PET-OMat-S (machine-learned potential) predicts that MnFeGe2 (Cmmm) has an energy relative to the P4/mmm order with 67% unlike pairs of 1.955 meV/atom.
optPBE-vdW predicts that Sc2IrCo (Fm-3m) (remark: doubtful: it includes the strain energy of another functional's geometry) has an energy relative to the P4/mmm order with 67% unlike pairs of -17.94 meV/atom.